{"formula": "reaction of gaseous BCl3 with Si(CH3)3(N(CH3)2) to give BCl2N(CH3)2 and SiCl(CH3)3", "xc": "PBE0-D3(BJ)//ωB97X-D3(BJ)", "remark": "not checked against measurements", "activation enthalpy at 298 K (from separated reactants, singlet path) [kJ/mol]": -4.4}
{"formula": "gas-phase insertion TaH3Cp2 + GeH2 → TaH2(GeH3)Cp2", "xc": "PBE0-D3(BJ)//ωB97X-D3(BJ)", "remark": "the same calculation in ωB97M-V missed its lab check on activation energies", "activation enthalpy at 298 K (from separated reactants, singlet path) [kJ/mol]": -100.0}
{"formula": "vapor-phase conversion of RhCl3 into RhHBrCl3 via HBr oxidative addition", "xc": "r²SCAN-D4//ωB97X-D3(BJ)", "remark": "the same calculation in ωB97M-V missed its lab check on activation energies; a ground state's spin is unsure", "activation enthalpy at 298 K (from separated reactants, triplet path) [kJ/mol]": 26.6}
{"formula": "gas-phase protolysis Ru(Me-amd)2(CO)2 + CH3OH → Ru(Me-amd)(CH3O)(CO)2 + HMe-amd", "case": "HMe-amd: N,N'-dimethylacetamidine, Me-amd: N,N'-dimethylacetamidinate", "xc": "PBE0-D3(BJ)//ωB97X-D3(BJ)", "remark": "the same calculation in ωB97M-V missed its lab check on activation energies; the saddle lies below the separated products", "activation enthalpy at 298 K (from separated reactants, singlet path) [kJ/mol]": 28.7}
{"formula": "abstraction B(CH3)3(g) + CF3(g) → B(CH2)(CH3)2(g) + CHF3(g)", "xc": "PBE0-D3(BJ)//ωB97X-D3(BJ)", "remark": "the same calculation in ωB97M-V missed its lab check on activation energies", "activation enthalpy at 298 K (from separated reactants, doublet path) [kJ/mol]": 16.0}
{"formula": "the gas-phase protolysis Zr(CH3O)2Cl2 + CH3OH → Zr(CH3O)3Cl + HCl", "xc": "CCSD(T)//ωB97X-D3(BJ)", "remark": "the same calculation in ωB97M-V missed its lab check on activation energies; the saddle lies below the separated products; its basis overbinds saddles with such heavy atoms, so the barrier is probably too low", "activation enthalpy at 298 K (from separated reactants, singlet path) [kJ/mol]": 7.0}
{"formula": "gas-phase protolysis MoCp2Cl2 + HCOOH → Mo(HCOO)Cp2Cl + HCl", "xc": "PW6B95-D3(BJ)//ωB97X-D3(BJ)", "remark": "the same calculation in ωB97M-V missed its lab check on activation energies; spin-contaminated", "activation enthalpy at 298 K (from separated reactants, singlet path) [kJ/mol]": 79.9}
{"formula": "homogeneous gas-phase protolytic reaction between GeH2Cl2 and H2 producing GeH3Cl and HCl", "xc": "CCSD(T)//ωB97X-D3(BJ)", "remark": "the same calculation in ωB97M-V missed its lab check on activation energies; its basis overbinds saddles with such heavy atoms, so the barrier is probably too low", "activation enthalpy at 298 K (from separated reactants, singlet path) [kJ/mol]": 213.3}